Simulation summary

Crystal & Space group & Case & Theory & Remark & Result \\
\hline
orthorhombic Co$_4$Pt$_3$Ni & #71 & - & HSE06 hybrid DFT & - & DOS within ~0.2 eV of E$_F$ 0.366 states/eV per atom; spin polarization near the Fermi level -41.36 %; highest spin magnetic moment among all atomic sites 2.301 μB \\
cubic Ti$_2$WAl & #225 & (110) slab, film 11.1 angstroms in thickness & r2SCAN+SOC & doubtful: it includes the strain energy of another functional's geometry & specific surface energy 2.4 J m-2 \\
Sc2Ga8Al & P4/mmm & neutral Al-on-Ga antisite (site 3 of 3), 44-atom cell & GGA-PBEsol & - & DOS within ~0.4 eV of E$_F$ 0.365 states/eV per atom \\
trigonal RbCrSe$_2$ & #164 & (11-20) slab, film 7.6 angstroms in thickness & DFT-LDA & - & highest spin magnetic moment among all atomic sites 2.889 μB \\
CuPS3 & P42/mnm & Sb substituting for P, 1 in 8 & r2SCAN+SOC & doubtful: it includes the strain energy of another functional's geometry & substitution energy E$_{sub}$ 0.9 eV \\
trirutile-type MgBi$_2$O$_6$ & - & Sc-on-Bi substitution ($\mathrm{Sc_{Bi}}$), substituted fraction x = 1/8 & r2SCAN+rVV10 & doubtful: the moment doesn't fit the electron count, so bands are partly filled on this k-mesh & net magnetic moment of the simulation cell (spin only) 0.667 μB; highest spin magnetic moment among all atomic sites 0.434 μB \\
orthorhombic HfV$_2$P & #63 & (100) slab, film 6.7 angstroms in thickness & r2SCAN meta-GGA & - & theoretical VBM–CBM gap 0.0 eV \\
tetragonal Hf$_5$Te$_4$ & #87 & La-on-Hf substitution ($\mathrm{La_{Hf}}$) (13-fold site), 20% La doping & r2SCAN meta-GGA & - & unit-cell edge length c 3.958 angstrom; average of the 13 shortest interatomic distances from the doping site 3.544 angstrom; per-atom volume change ΔV/V$_0$ 12.31 % \\
ScRhPt2 & No. 12 & - & GGA-PBEsol & - & average volume per atom 15 A^3/atom \\
orthorhombic ZrIrGa$_2$ & #63 & Ti-on-Zr substitution ($\mathrm{Ti_{Zr}}$), substituted fraction x = 1/8 & r2SCAN meta-GGA & - & lattice parameter a 4.225 angstrom; b 9.688 angstrom; unit-cell edge length c 6.445 angstrom; average of the 15 shortest interatomic distances from the doping site 3.057 angstrom; per-atom volume change ΔV/V$_0$ -0.768 % \\
monoclinic Sc$_5$ZrSb$_6$ & #12 & neutral Sc-site vacancy ($\mathrm{V_{Sc}}$) (site 3 of 3), pure-element reservoirs, 48-atom supercell & PET-OMAD-S (machine-learned potential) & - & energy of formation 3.0 eV \\
monoclinic ordered Ag$_2$Zn$_{0.5}$Cd$_{0.5}$AlTe$_4$ & #5 & - & HSE06 hybrid DFT & - & DOS within ~0.4 eV of E$_F$ 0.475 states/eV per atom \\
hexagonal V$_2$IrC & #194 & neutral vanadium-on-Ir antisite, simulation box of 32 atoms & r2SCAN meta-GGA & - & average outward movement of the atoms coordinating the defect site 0.002 angstrom; maximum displacement of a host atom from its unrelaxed position 0.017 angstrom \\
hexagonal Mg$_2$PdAl & #194 & (0001) slab, film 8.6 angstroms in thickness & v2-sregTM & - & work function 3.0 eV \\
tetragonal NaI$_3$O$_8$ & #81 & - & MN15-L & - & theoretical widest DOS gap near the Fermi level E$_F$ 4.018 eV; theoretical energy separation between the highest filled and lowest empty states 4.018 eV \\
Ga2SiO5 & Cmcm & Ni substituting for Ga, 12.5% Ni & r2SCAN meta-GGA & - & net magnetic moment of the simulation cell (spin only) 1 μB; highest spin magnetic moment among all atomic sites 0.851 μB \\
Ti5Pt3 & Cmmm & - & GGA-PBEsol & - & E$_f$ -0.7 eV per atom \\
MgCdSi2P4 & I-4 & Hg substituting for Cd, 1 in 4 & SevenNet-l3i5 (machine-learned potential) & - & substitution energy E$_{sub}$ 0.6 eV \\
trigonal Au$_7$Ag$_2$ & #162 & - & EAM (force field) & - & modulus of rigidity (Hill average) 30.69 GPa; Young's modulus E in the Hill approximation 86.31 GPa; elastic stiffness coefficient c$_{11}$ 205.4 GPa; elastic stiffness coefficient c$_{12}$ 132.4 GPa; elastic stiffness coefficient c$_{13}$ 121.6 GPa; elastic stiffness coefficient c$_{33}$ 216.1 GPa \\
monoclinic MgSnGeO$_3$ & #8 & - & r2SCANh & - & theoretical VBM–CBM gap 2.7 eV \\
monoclinic Ga$_6$AlN$_7$ & #8 & neutral native N interstitial ($\mathrm{N_{i}}$), simulation box of 28 atoms & DFT-LDA & - & theoretical energy separation between the highest filled and lowest empty states 0.332 eV \\
hexagonal CaVGe$_3$ & #194 & (11-20) slab, film 9.2 angstroms in thickness & r2SCAN meta-GGA & doubtful: the cells may be in different spin or electronic states, so their differences needn't come from the stated change & specific surface energy 1.2 J m-2 \\
monoclinic K$_2$HSBr & #11 & (010) slab, film 7.2 angstroms in thickness & HSE12s & - & ionisation energy 5.5 eV \\
tetragonal Y$_2$ScZn & #99 & (110) slab, film 4.8 angstroms in thickness & HISS & - & DOS within ~0.2 eV of E$_F$ 0.713 states/eV per atom \\